(010)-oriented MgMnBi2S4Cl2 surface in C2/m, film thickness 7.7 Å | r2SCAN+rVV10 (remark: not the ground state; doubtful: it includes the strain energy of another functional's geometry) | surface formation energy 0.55 J/m^2